TiSi3O8 [Immm] by DFT-LDA → conduction-band effective mass 1.45 m0
BaYbPCl [R3m] by MACE-MPA-0+D3(BJ) (machine-learned potential) → frequency of the lowest Γ-point optical mode (negative values denote imaginary frequencies) 75.90 cm⁻¹